Computed values

YNi3Si2 (space group P6/mmm)
functional: PBEsol
lattice constant a: 5.109 Å
lattice constant c: 3.597 Å
density: 6.560 g/cm³
mean distance to the nearest neighbour: 2.430 Å
mean distance from Y to its 18 nearest neighbours: 3.066 Å

YSc4InN6 (space group P-3m1), C substituting for N (next to 3 Sc and 3 Y), 1 in 18
functional: MS1
calculated widest gap near the Fermi level: 0.552 eV
calculated gap between filled and empty levels: 0.000 eV

MnTe (manganese telluride) (space group I-4m2, #119), Sb_{Te} defect, substitution level 1/16
functional: PBEsol
remark: doubtful
net spin moment of the cell: 0.244 μB
largest spin moment on one atom: 4.107 μB

(110)-oriented AgCs2F6Lu surface (space group Fm-3m, #225), d_slab = 12.9 Å
functional: HSE06
calculated smallest direct gap: 4.499 eV

AcCuO6Te (space group P312, #149)
functional: MACE-MPA-0 (machine-learned potential)
volume: 14.3 Å³ per atom

InNTi3 (space group Cmmm, #65), neutral N_{i} defect, 30-atom supercell, referenced to the pure elements
functional: r2SCAN+SOC
remark: doubtful: it includes the strain energy of another functional's geometry
formation energy: -1.42 eV

(100)-oriented AcHO2 surface (space group P2_1, #4), d_slab = 17.0 Å
functional: rMGGAC
ionization energy: 4.60 eV

W3Fe4Ga (space group Pmmm)
functional: PBEsol
remark: doubtful
Poisson's ratio (Hill average): 0.349
longitudinal speed of sound in a polycrystal: 5.156 km/s
transverse speed of sound in a polycrystal: 2.485 km/s
elastic Debye temperature: 356.1 K